Compound	Symmetry	System	Theory	Remark	Result	expt.
Rh2In2Sn	P4/mbm, No. 127	-	MACE-MPA-0 (machine-learned potential)	-	wavenumber of the lowest-lying optical phonon at the Brillouin zone centre (negative if imaginary) 31.23 cm-1	-
FePd2Ni5	Pbam, No. 55	V_{Fe}^{0}, supercell of 32 atoms	HISS	-	maximum spin magnetic moment on a single atom 3.549 Bohr magnetons	-
RbReO4	I41/a	(001) surface, 9.7 Å film	AM05	-	electron affinity χ 3.09 eV	-
Hf5NbIn2	I4/mmm	(100) surface, 10.8 Å film	SG4	doubtful: it includes the strain energy of another functional's geometry	surface formation energy 1.78 J/m2	-
Zr3InC	C2/m, No. 12	(100) facet, 9.7-Å-thick slab	r2SCAN	-	work function 3.68 eV	-
Zr2InN	Cmcm, No. 63	-	PET-OMAD-S (machine-learned potential)	without LO-TO splitting	highest phonon wavenumber at q = 0 (without LO–TO splitting) 518 cm-1	-
AlB2	P6/mmm, No. 191	-	r2SCAN+D3(BJ)	doubtful: it includes the strain energy of another functional's geometry	formation energy from the elements -0.06 eV atom⁻¹	formation enthalpy = -67 kJ/mol (hexagonal)
Ti3Nb2Al2	R-3m	neutral Nb vacancy, 28-atom cell, from the pure elements	PBEsol	-	formation energy 2.15 eV	-
Ca2AgCu2	C2/c	(010) surface, 8.4 Å film	HSEsol	-	work function 3.14 eV	-
CsRbSrSn2S4	Cm	-	vdW-DF3-opt2	doubtful: it includes the strain energy of another functional's geometry	alloy formation enthalpy from the C2/m parent compounds Cs2SrSn2S4 and Rb2SrSn2S4 2.173 meV per atom	-
La2Pd3Zn6	P-62m, No. 189	(10-10) facet, 19.8-Å-thick slab	r2SCAN+SOC	-	N(E) within ~0.2 eV of EF 0.481 states/eV per atom	-
FeCo5Ga6	Immm, No. 71	(001) facet, 6.0-Å-thick slab	r2SCAN	-	work function 4.75 eV	-
Yb2Co3NiSi4	C222	-	HSE06	doubtful: it includes the strain energy of another functional's geometry	formation energy from the elements -0.48 eV atom⁻¹	-
Hf4NbCN4	R3m	neutral Hf vacancy (site 2 of 4), 30-atom cell	r2SCAN+SOC	-	N(E) within ~0.4 eV of EF 0.189 states/eV per atom	-
SrMoNiP2	I-4m2, No. 119	V_{Ni}^{0}, supercell of 25 atoms	r2SCAN	-	N(E) within ~0.4 eV of EF 0.465 states/eV per atom	-
half-Heusler TaIrGe	-	(110) facet, 10.5-Å-thick slab	SG4	-	work function 4.38 eV	-
Ti4Ru5Ge	P4/mmm	-	PBEsol	-	Hill shear modulus 113.2 GPa; Young's modulus (Voigt–Reuss–Hill average) 293.0 GPa; stiffness matrix element C11 439.5 GPa; stiffness matrix element C12 132.8 GPa; stiffness matrix element C13 135.3 GPa; stiffness matrix element C33 445.9 GPa	-
NbRh3	Pm-3m	(311) surface, 4.6 Å film	r2SCAN+rVV10	-	surface formation energy 3.14 J/m2	-
AcCuF6	R-3m, No. 166	(11-20) facet, 10.7-Å-thick slab	HSE12	-	net spin moment 0.25 μB per atom	-
La2GaAl5	Amm2, No. 38	(010) facet, 9.9-Å-thick slab	rev-vdW-DF2	doubtful	N(E) within ~0.2 eV of EF 0.625 states/eV per atom	-
Ca2AlGeAs	P21/m, No. 11	(010) facet, 16.9-Å-thick slab	PBEsol+D3(BJ)	-	electron affinity χ 3.18 eV	-
Pt2NiCu5	R3m, No. 160	(11-20) facet, 6.6-Å-thick slab	optB88-vdW	-	work function 4.75 eV	-
T′-La2CuO4	I4/mmm, No. 139	Sc_{Cu}, 1 out of 5	MACE-MPA-0 (machine-learned potential)	-	energy of substitution -5.28 eV	-
CaBiO2I	I4mm	(100) surface, 6.0 Å film	HSE06	-	theoretical band-gap energy 1.40 eV	-
MnFe2Ni3	P4/nmm, No. 129	(100) facet, 10.4-Å-thick slab	HSE06	-	theoretical band-gap energy 0.00 eV	-
ZrNi2In5	I4/mmm	(100) surface, 6.5 Å film	LDA	-	N(E) within ~0.2 eV of EF 0.605 states/eV per atom	-
antiperovskite Sr3NSb	Pm-3m, No. 221	-	LDA	-	Hill shear modulus 44.83 GPa; Young's modulus (Voigt–Reuss–Hill average) 106.5 GPa; stiffness matrix element C11 123.7 GPa; stiffness matrix element C12 23.42 GPa; stiffness matrix element C44 41.59 GPa; ν_VRH 0.188	-
PuZn2	Fd-3m, No. 227	-	TM	doubtful: it includes the strain energy of another functional's geometry	formation energy from the elements -0.30 eV atom⁻¹	-
CaNiAgGe	P4/nmm, No. 129	-	HSE06	-	N(E) within ~0.2 eV of EF 0.509 states/eV per atom	-
Ca4Au5Si3	Cm	Sb substituting for Si (site 3 of 3), 1 in 9	r2SCAN	-	N(E) within ~0.4 eV of EF 0.306 states/eV per atom	-
Sr2AuGe3	Fmmm	neutral Ge vacancy (site 2 of 2), 24-atom cell	optB88-vdW	-	N(E) within ~0.4 eV of EF 0.350 states/eV per atom	-
FrK2NbO4	I-42m, No. 121	V_{Fr}^{0}, supercell of 32 atoms	PBEsol	-	total spin magnetic moment of the cell 1 Bohr magnetons; maximum spin magnetic moment on a single atom 0.068 Bohr magnetons	-